First-principles data

HSE12+SOC predicts that strontium molybdenum trioxide (Imma, #74) (uniaxial [001] strain of +1.5%, laterally clamped) has a theoretical band gap of 0.0 eV.
r2SCAN predicts that Lu2YLa3O9 (P3m1, #156) has an electron effective mass of 2.13 electron masses.
HSE06 predicts that Pt6CaB2 (P6/mmm, #191) (under 1.5 GPa pressure) has a density of states within about 0.2 eV of the Fermi level of 0.239 states/eV per atom.
r2SCAN predicts that aluminium arsenate (C222_1, #20) has a density of 3.026 g/cm³, a mean distance to the nearest neighbour of 1.693 Å, a lattice constant a of 7.157 Å, a lattice constant b of 7.169 Å, a lattice constant c of 7.097 Å and a mean distance from the Al site to its 4 nearest neighbours of 1.748 Å. As measured, AlAsO4 (alarsite, P3121) has a density of 3.32 g/cm³.
HSE06 predicts that RhC6N6H3 (P-31m, #162) (lattice fixed to that of CoC6N6H3) (remark: doubtful) has an electron effective mass of 2.41 electron masses.
r2SCAN gives In2Ge2S7 (Fd-3m, #227) a volume of 20 Å³ per atom.
vdW-DF predicts that molybdenum(VI) fluoride (Im-3m, #229) (under 6 GPa pressure) (remark: doubtful) has a hole mass (harmonic mean over directions) of 4.870 m_e.
r2SCAN predicts that TiHf3S6Se2 (R-3m) has a density of 5.641 g/cm³, a mean distance to the nearest neighbour of 2.512 Å, a lattice constant a of 7.412 Å, a lattice constant c of 17.33 Å and a mean distance from the Hf site to its 6 nearest neighbours of 2.578 Å.
r2SCAN predicts that MgCs2Ge (Cmcm, #63) has a bulk modulus of 13 GPa.
HSE06 gives AuCaAs (P-6m2, #187) a volume of 23 Å³ per atom.
r2SCAN gives Fe2Sr3O5 (Cmmm, #65) a volume of 14 Å³ per atom.
r²SCAN+rVV10 predicts that C12O12Ru4S4 (I-43m) (at 3 GPa) (remark: without LO-TO splitting) has a highest zone-center phonon of 2164 cm⁻¹.